Calculated properties

[transition-state theory on ωB97M-V//r²SCAN+rVV10] hydroxylated monoclinic ZrO2(-111), with 4.5 bridging OH per nm², reaction O-H* + Hf(NMe2)4 → O-Hf(NMe2)3* + HNMe2 (Hf(NMe2)4 = tetrakis(dimethylamido)hafnium), 1.33 nm² cell, gas at 10 Pa (remark: r2SCAN+rVV10 missed its lab check on sticking probabilities; includes a rearrangement of the surface): log₁₀ of the net reaction rate per surface site (s⁻¹) at 150 °C, side reactions ignored = 4.1, log₁₀ of the net reaction rate per surface site (s⁻¹) at 250 °C, side reactions ignored = 4.1, log₁₀ of the net reaction rate per surface site (s⁻¹) at 350 °C, side reactions ignored = 4.0, log₁₀ of the net reaction rate per surface site (s⁻¹) at 450 °C, side reactions ignored = 4.0
[r²SCAN-D4//ωB97X-D3(BJ)] gaseous As(OMe), name: methoxoarsenic (remark: not checked against measurements): VIE = 8.30 eV, adiabatic ionization energy = 8.08 eV, vertical EA = 0.73 eV, adiabatic electron affinity = 0.85 eV, E(neutral) − E(anion) at the anion's equilibrium geometry = 0.90 eV
[r²SCAN+rVV10] B at the P site of monolayer black phosphorus (free-standing) (remark: such values missed their lab check): (0/-1) charge transition level above the VBM = 1.16 eV, (0/-1) charge transition level below the CBM = -0.13 eV, (0/-1) transition level referenced to vacuum = -4.04 eV
[rev-vdW-DF2] HfCp2Me2 adsorbed on bare W(110), molecularly adsorbed at 0.88 per nm² (remark: partly dissociated, with a bond stretched by over 18%; at best metastable, as a reacted form is lower in r2SCAN+rVV10): shortest bond length between an Hf atom of the adsorbate and an W atom of the surface = 2.74 Å
[r²SCAN-D4//ωB97X-D3(BJ)] gaseous PhEt, name: ethylbenzene: adiabatic ionization energy = 8.44 eV
[RPBE-D3(0) on r²SCAN+rVV10 geometries] one NH3 molecule on free-standing graphene with a six-atom hole (one ring), noncovalently adsorbed (remark: the molecule can also react with the sheet): size of the largest atomic moment that opposes the main one (in its PAW sphere) = 0.52 μB, size of the largest atomic moment (in its PAW sphere) = 0.53 μB
[HSE06] oxygen interstitial near the heterointerface of an amorphous Al2O3 film on amorphous InGaZnO4, within amorphous InGaZnO4, 2.3 Å off interface 1, attached to 2 O in charge state q = +2, to 2 Ga and 1 Zn in charge state q = -2 (remark: one site in one model; the glass itself may hold the carrier; includes a wider rearrangement of the stack; the defect moves or rebonds away from this site; this method missed its lab check; includes rebonding): offset ΔQ of the potential energy minima in the configuration coordinate diagram, +2/0 = 32.2 amu^½ Å
[transition-state theory on HSE06-D3(BJ)//r²SCAN+rVV10] amorphous SiO2 with 4.1 OH/nm², bis(ethylcyclopentadienyl)ruthenium adsorbed on a full inhibitor layer of acetic acid (bound by AcOH + OH* → C2H3O2* + H2O; 3.4 per nm²), less one molecule per cell,, 1.45 nm² surface unit cell, gas-phase pressure of 10 Pa (remark: not checked against measurements; one patch of a glass that a learned potential made; the slab has a lower form; with estimated vibrations): log10 θ_mol,eq (fractional, non-reactive) at 250 °C = -7.1
[rev-vdW-DF2] SiF3CH3 adsorbed on the Si-terminated Mo3Si(110) surface: change in zero-point vibrational energy (ZPVE) upon adsorption = 0.01 eV, adsorbate net charge from Bader charge analysis = -0.07 e, change in work function due to adsorption of one adsorbate per 1.35 nm² = -0.06 eV, wavenumber of the stiffest harmonic adsorbate mode = 3035 cm-1
[PBE0-D3(BJ)] gaseous CH3: C-H bond length = 1.08 Å
[PBEsol ΔSCF on r²SCAN+rVV10 geometries] Cu(111) (clean surface), surface Cu atom (bonded to 9 Cu, and to N of the adsorbate; 0.1 Å above the adsorbate-free surface's top heavy atom; one of 2 alike) beside intact adsorbed N2H4, coverage 1.14 × 10¹⁴ cm⁻²: Cu 2p3/2 binding energy (referenced to the Fermi level, calibrated to one measured line) = 932.55 eV, ΔE_B(Cu 2p3/2) relative to the substrate line = -0.26 eV
[harmonic transition-state theory on r²SCAN+rVV10//rev-vdW-DF2] reaction Ru(acac)2(CO)2* → Ru(CH3C(O)CHC(CH2)O)(acac)(CO)2* + H* on Ru(10-15), acac: acetylacetonate (remark: the same calculation in rev-vdW-DF2 missed its lab check on barriers): log10(k_f/s⁻¹) at 200 °C = 10.7, log10(k_f/s⁻¹) at 300 °C = 10.9, log10(k_f/s⁻¹) at 400 °C = 11.1, log10 k_b (s⁻¹ per site, unit coverages) at 300 °C = -11.0, log10 of the reaction probability per gas-surface collision at 300 °C = 0.0
[ωB97M-V//ωB97X-D3(BJ)] gaseous MoBr2(CO), name: dibromo(carbonyl)molybdenum: triplet–quintet electronic energy gap, E(triplet) − E(quintet) = 0.18 eV
[binary-encounter-Bethe (BEB) theory on Hartree-Fock orbitals with an ωB97M-V threshold] gaseous Rh(CO)(N2), name: carbonyl(dinitrogen)rhodium (remark: not checked against measurements; Hartree-Fock's electronic state may differ from DFT's): total electron-impact ionization cross section Q_ion(8 eV) = 0.0319 Å², total electron-impact ionization cross section Q_ion(10 eV) = 0.323 Å², total electron-impact ionization cross section Q_ion(12 eV) = 0.926 Å², total electron-impact ionization cross section Q_ion(15 eV) = 2.00 Å², total electron-impact ionization cross section Q_ion(20 eV) = 3.74 Å², total electron-impact ionization cross section Q_ion(30 eV) = 6.92 Å²
[LAK on r²SCAN geometries] a-InGaZnO4 (cooling rate 270 K/ps), O atom (bonded to 2 In and 1 Ga at 1.83 to 2.16 Å), melt-quench model no. 2, without defects (remark: such values missed their lab check; a learned potential made the glass): ¹⁷O NMR quadrupolar coupling parameter C_Q = 3.52 MHz
[scalar-relativistic Hartree-Fock] isolated neutral H–Fe diatomic system, lowest state found, referenced to the free atoms (remark: not checked against measurements): two-body interaction energy at 0.6 Å separation = 35.51 eV, two-body interaction energy at 0.7 Å separation = 21.22 eV, two-body interaction energy at 0.8 Å separation = 13.18 eV, two-body interaction energy at 0.9 Å separation = 8.313 eV, two-body interaction energy at 1 Å separation = 5.147 eV, two-body interaction energy at 1.1 Å separation = 2.911 eV
[LAK on r²SCAN geometries] amorphous In-Ga-Zn-O (In:Ga:Zn = 2:2:1), Ga atom (bonded to 4 O at 1.81 to 1.90 Å) (the higher in coupling of 2 such), melt-quench model no. 3, without defects (remark: such values missed their lab check; a learned potential made the glass): nuclear quadrupole coupling constant C_Q of ⁷¹Ga = 18.5 MHz
[r²SCAN-D4//PBE0-D3(BJ)] gas-phase reaction SiH(NMe2)3 + NH3 → Si(NH2)(NMe2)3 + H2: reaction enthalpy at 298 K = -57.5 kJ mol⁻¹
[r²SCAN+rVV10 on r²SCAN geometries] Al (Fm-3m), cleavage through a sheet of Li on Al sites in the (111) plane, 3.63 Li per nm² or 1 per 4 primitive cells of the plane, neutral cell, cut between atomic planes 2.30 Å apart (remark: the same calculation in r2SCAN missed its lab check): relaxed ΔW_sep per Li atom (bulk-to-surface E_seg, negative if embrittling) = -0.29 eV, relative change in relaxed W_sep vs. the pure crystal = -7.6 %
[r²SCAN+rVV10] bare (010) surface of NiSi (space group Pnma, b < a and b < c), C atom (bonded to O and Co, and to Ni of the surface) of intact adsorbed Co(CO)3(NO), coverage 0.89 × 10¹⁴ cm⁻² (remark: the thin slab distorts; the surface is metastable, as it has a lower form; partly dissociated, with a bond stretched by over 18%; a bond of the surface opens): d_C-O = 1.16 Å, d_C-Co = 1.83 Å, C–Ni bond length to the surface = 2.00 Å, z coordinate relative to the highest non-hydrogen atom of the slab without adsorbate = 2.1 Å
[CCSD(T)//ωB97X-D3(BJ)] HfH + H⁺ + 2e⁻ channel in the electron ionization of gas-phase HfH2 (remark: not checked against measurements): 0 K thermochemical limit for the reaction = 16.44 eV
[transition-state theory on RPBE//r²SCAN+rVV10] H-precovered GaN(0001), reaction GaCH3(g) + H* → GaH(CH3)* (insertion in a surface bond) at a surface Ga atom, H coverage of 3/4 monolayer, surface supercell of 1.05 nm² (remark: not checked against measurements): base-10 logarithm of the per-site rate (s⁻¹, per free site) of barrier crossing from the gas at 1 Torr and 700 °C = 2.1, base-10 logarithm of the per-site rate (s⁻¹, per free site) of barrier crossing from the gas at 1 Torr and 900 °C = 2.1, base-10 logarithm of the per-site rate (s⁻¹, per free site) of barrier crossing from the gas at 1 Torr and 1100 °C = 2.2, log10 of the rate coefficient in s⁻¹ for crossing the barrier out of the adsorbed state at 700 °C = 5.9, log10 of the rate coefficient in s⁻¹ for crossing the barrier out of the adsorbed state at 900 °C = 7.1, log10 of the rate coefficient in s⁻¹ for crossing the barrier out of the adsorbed state at 1100 °C = 8.0
[transition-state theory on optB88-vdW//r²SCAN+rVV10] amorphous Al2O3 with 7.2 OH per nm², reaction O-H* + Hf(NMe2)4 → O-Hf(NMe2)3* + HNMe2 (Hf(NMe2)4 = tetrakis(dimethylamido)hafnium) at a full inhibitor layer of acetic acid (bound by AcOH + OH* → C2H3O2* + H2O; 5.4 per nm²), less one molecule per cell,, 1.11 nm² cell, gas at 10 Pa (remark: not checked against measurements; from a constrained structure, not a true saddle; one patch of a glass that a learned potential made; the reference layer relaxed to a lower form; the slab has a lower form; with estimated vibrations): log₁₀ of the net reaction rate per surface site (s⁻¹) at 150 °C, side reactions ignored = -19.0, log₁₀ of the net reaction rate per surface site (s⁻¹) at 250 °C, side reactions ignored = -16.5, log₁₀ of the net reaction rate per surface site (s⁻¹) at 350 °C, side reactions ignored = -14.8
[transition-state theory on optB88-vdW//r²SCAN+rVV10] a-Si3N4 surface bearing 4.3 NH2 groups and 4.3 NH groups per nm², reaction Ru(tmm)(CO)3 → Ru(tmm)(CO)2* + CO (Ru(tmm)(CO)3 = tricarbonyl(trimethylenemethane)ruthenium) at a full inhibitor layer of trichloro(propyl)silane (bound by Si(nPr)Cl3 + H* → SiC3H7Cl2* + HCl; 2.6 per nm²), 1.16 nm² surface unit cell, gas-phase pressure of 10 Pa (remark: not checked against measurements; a higher saddle may lie on the way; from a constrained structure, not a true saddle; its edge-sharing tetrahedra may be unusually reactive; one patch of a glass that a learned potential made; the slab has a lower form; with estimated vibrations): Arrhenius E_a of the reaction from the adsorbed state at 250 °C = 2.43 eV, log10(k/s⁻¹) from the adsorbed state at 250 °C = -9.9, log10 of the back-reaction rate constant in s⁻¹ at 250 °C = 6.0, lg of the reactive collision probability at the surface at 250 °C = -20.6
[r2SCAN] MnP-type NiSi(010) / 4 atomic planes of hcp Ti(0001) / bcc W(110) junction, bottom-to-top order, 3:12:13 commensurate interface supercell (surface cells per layer), max. strain 2.9%, layer-to-layer twist of close-packed rows 13°, then 0° (remark: this method missed its lab check; an idealized interface): work of adhesion (between the lower NiSi and the Ti) = 4.04 J/m², adhesion energy between the titanium layer and the upper tungsten = 5.03 J m-2
[rev-vdW-DF2] *NHN → *N2 + *H over Ni(111): N–H distance in the transition state, breaking bond = 1.32 Å, magnitude of the imaginary vibrational wavenumber at the saddle point, slab kept rigid = 1189 cm-1, net charge on the adsorbate at the saddle point (Bader partitioning) = -0.57 e, zero-point energy correction to the forward activation energy = -0.19 eV
[rev-vdW-DF2] I atom transfer from adsorbed Al(C2H5)I to the Al-terminated Al3Ta(110) surface, leaving Al(C2H5)* (remark: the saddle has no imaginary mode on a rigid slab): Al–I distance in the transition state, breaking bond = 4.97 Å, zero-point energy correction to the forward activation energy = -0.01 eV
[LAK] In1 La1 Pt4 (F-43m), r2SCAN-optimized geometry: average Fermi velocity = 4.16 ×10⁵ m/s
[r²SCAN+rVV10] V_O near the a-HfO2/a-InGaZnO4 interface, 0.1 Å into the amorphous InGaZnO4 from interface 2, total charge 0, reaction: the O vacancy + H2 → 2 H on its cations (remark: one path at one site in one model; not checked against measurements): E_TS relative to neutral site + H2(g) = 0.67 eV, energy of the final state with respect to the neutral site plus free H2 = 0.27 eV
[r²SCAN+rVV10] free-standing (100) film of 6 cation layers cut from body-centred tetragonal (P42/mnm) ZnO, indices based on a 5.5 × 5.5 × 3.3 Å unit cell, bare surfaces (remark: not checked against measurements): avg. bond length (cation layer no. 1 from the surface, top/bottom avg.) = 1.918 Å, avg. bond length (cation layer no. 2 from the surface, top/bottom avg.) = 1.961 Å, avg. bond length (cation layer no. 3 from the surface, top/bottom avg.) = 1.965 Å
[RPBE//rev-vdW-DF2] the reaction CH2CCCHCHCHCC* → CH2CCCHCHCH* + C2* on Al/Ir-terminated IrAl(110) (remark: not checked against measurements): energy change of the surface reaction, each species adsorbed on its own = 0.16 eV
[rev-vdW-DF2//r²SCAN+rVV10] Ge(100)-(2×1):Cl with one Cl on each dimer atom, etch step (*Ge)GeCl3 + H(g) → *Ge• + GeHCl3(g) (H• breaking the last Ge-Ge back bond; once the site has reacted with 2 Cl2), periodic surface cell, 1.28 nm² in area (remark: not checked against measurements; includes the strain of a crowded layer): binding energy of the reactant on the surface before reaction (negative if bound) = -0.06 eV, overall reaction energy, separated reactants to separated products = -2.86 eV, ΔE from separated reactants to adsorbed products, prior to desorption = -3.17 eV, desorption energy of the product molecule = 0.31 eV